When a P-on-N substitution (P_N) (site 2 of 5) in Hf₄Ti₃C₂N₅ (space group #160) (6.67% P doping) is calculated with MS0, the density of states within about 0.4 eV of the Fermi energy is 0.302 states/eV per atom.

We ran DFT-r2SCAN on a neutral Ti-on-Al antisite (Ti_Al) (site 2 of 2) in Ti₃TaAl₄ (space group #12) (periodic cell with 32 atoms) and found that its density of states within about 0.4 eV of the Fermi energy is 0.742 states/eV per atom.